First-principles data

## gas-phase ion-pair formation e⁻ + W(CO)4(NCMe) → W(CO)4⁻ + MeCN⁺ + e⁻, NCMe: acetonitrile
PBE0-D3(BJ)//ωB97X-D3(BJ) results
remark: not checked against measurements
0 K thermochemical threshold energy: 11.41 eV

## gas-phase dissociative ionization e⁻ + InMe2(CH2tBu) → InMe(CH2tBu)⁺ + CH3 + 2 e⁻
ωB97M-V//ωB97X-D3(BJ) results
remark: not checked against measurements
0 K thermochemical threshold energy: 8.28 eV

## O⁻ formation from gaseous LaOBr by electron-induced ion-pair dissociation, leaving LaBr⁺
CCSD(T)//ωB97X-D3(BJ) results
remark: not checked against measurements
0 K thermochemical threshold energy: 12.12 eV

## the gas-phase dissociative electron attachment e⁻ + SOCl → SO⁻ + Cl
r2SCAN-D4//ωB97X-D3(BJ) results
remark: not checked against measurements
0 K thermochemical threshold energy: 1.47 eV

## the gas-phase dissociative ionization e⁻ + SiHBrI → SiHI + Br⁺ + 2 e⁻
B2GP-PLYP-D3(BJ)//ωB97X-D3(BJ) results
remark: not checked against measurements
0 K thermochemical threshold energy: 14.35 eV

## gas-phase dissociative ionization e⁻ + TaMe → Ta⁺ + CH3 + 2 e⁻
CCSD(T)//ωB97X-D3(BJ) results
remark: not checked against measurements; an atom's spin-orbit lowering may be too small
0 K thermochemical threshold energy: 10.08 eV

## gas-phase electron-impact dissociative ionization Ag(CO) + e⁻ → Ag⁺ + CO + 2e⁻
CCSD(T)//ωB97X-D3(BJ) results
remark: not checked against measurements
0 K thermochemical threshold energy: 7.57 eV

## gas-phase dissociative ionization e⁻ + SiMe3(OAc) → SiMe3⁺ + OAc + 2 e⁻
PBE0-D3(BJ)//ωB97X-D3(BJ) results
remark: not checked against measurements
0 K thermochemical threshold energy: 11.20 eV

## gas-phase dissociative ionization e⁻ + In(OiPr)3 → In(OiPr)2⁺ + OiPr + 2 e⁻
r2SCAN-D4//ωB97X-D3(BJ) results
remark: not checked against measurements
0 K thermochemical threshold energy: 9.74 eV

## the gas-phase ion-pair formation e⁻ + GeCl3(Me-amd) → GeCl3⁻ + Me-amd⁺ (rearranged) + e⁻, Me-amd: N,N'-dimethylacetamidinato
B2GP-PLYP-D3(BJ)//ωB97X-D3(BJ) results
remark: not checked against measurements
0 K thermochemical threshold energy: 7.83 eV

## gas-phase dissociative ionization e⁻ + RhCp(CO) → Rh(CO) + Cp⁺ + 2 e⁻
PBE0-D3(BJ)//ωB97X-D3(BJ) results
remark: not checked against measurements; a ground state's spin is unsure
0 K thermochemical threshold energy: 11.15 eV

## gas-phase DI channel e⁻ + TiCl3(NH3) → 2e⁻ + TiCl2(NH3)⁺ + Cl
PBE0-D3(BJ)//ωB97X-D3(BJ) results
remark: not checked against measurements
0 K thermochemical threshold energy: 11.24 eV